Calculated properties

| crystal | space group | case | functional | remark | result |
|---|---|---|---|---|---|
| SnSSe | - | neutral tin vacancy (next to 4 S and 2 Se) in a sheet, supercell size: 24 atoms | HISS | - | calculated maximum bandgap in the neighbourhood of the Fermi energy 1.341 eV; calculated gap between the highest occupied and lowest unoccupied levels 1.341 eV |
| tetragonal MnFe$_2$B | I$\bar{4}$ | (110) facet, d$_{slab}$ = 11.8 Å | HSE06 | - | E$_{vac}$ − E$_F$ 3.86 eV |
| cubic niobium carbide | - | bismuth incorporated on the niobium sublattice, substituted fraction x = 1/16 | r²SCAN+rVV10 | - | near-Fermi-level density of states (DOS, window half-width ≈ 0.4 eV) 0.316 states/eV per atom |
| cubic Mo$_3$Ir | Pm$\bar{3}$n | cerium incorporated on the molybdenum sublattice, substituted fraction x = 1/24 | r²SCAN+SOC | doubtful: it includes the strain energy of another functional's geometry | substitution energy E$_{sub}$ 1.13 eV |